formula & space group & system & functional & phonon thermal conductivity in the a direction inside one 100 nm grain [W m-1 K-1] & grain-interior phonon thermal conductivity parallel to b at 100 nm grain size [W m-1 K-1] & κ$_L$ along c in a single 100 nm grain [W m-1 K-1] \\
\hline
SrCaLaBiO$_6$ & No. 7 & at a temperature of 300 K & DFT-r2SCAN & 1.8 & 1.7 & 1.7 \\
SrIn2Se4 & Cccm & at 300 K & r2SCAN+rVV10 & 1.9 & 1.0 & 1.0 \\
CuHg2GaS4 & I-4 & at 300 K & DFT-r2SCAN & 0.70 & 0.70 & 0.57 \\
Na$_2$BaCuV$_2$O$_8$ & No. 15 & at a temperature of 300 K & DFT-r2SCAN & 1.7 & 1.3 & 1.6 \\
CdZnGe$_2$P$_4$ & No. 82 & at a temperature of 300 K & DFT-r2SCAN & 6.4 & 6.4 & 5.6 \\
Li3Gd(BO3)2 & P21/c & at 300 K & DFT-r2SCAN & 2.7 & 2.1 & 2.2 \\
CrBON & No. 26 & at a temperature of 300 K & DFT-r2SCAN & 31 & 11 & 11 \\
Nd$_4$Cu$_2$O$_7$ & No. 12 & at a temperature of 300 K & DFT-r2SCAN & 1.5 & 3.3 & 2.6 \\
Cu$_3$(PO$_4$)$_2$ & No. 2 & at a temperature of 300 K & DFT-r2SCAN & 4.6 & 2.6 & 4.7 \\
KAlTe2 & I4/mcm & at 600 K & r2SCAN+rVV10 & 0.50 & 0.50 & 1.8 \\
Cs$_3$BP$_2$ & No. 15 & at a temperature of 300 K & r2SCAN+rVV10 & 0.49 & 0.34 & 0.46 \\
LaVO4 & P21/c & at 300 K & DFT-r2SCAN & 2.3 & 1.8 & 2.0 \\
SrInAsO & No. 186 & at a temperature of 600 K & DFT-r2SCAN & 2.1 & 2.1 & 1.2 \\
cadmium thiogallate (CdGa$_2$S$_4$) & - & at a temperature of 300 K & DFT-r2SCAN & 3.3 & 3.3 & 3.4 \\
Dy3CuSnSe7 & P63 & at 300 K & DFT-r2SCAN & 0.51 & 0.51 & 0.62 \\
TbBi$_2$O$_4$Cl & No. 123 & at a temperature of 600 K & DFT-r2SCAN & 3.9 & 3.9 & 0.60 \\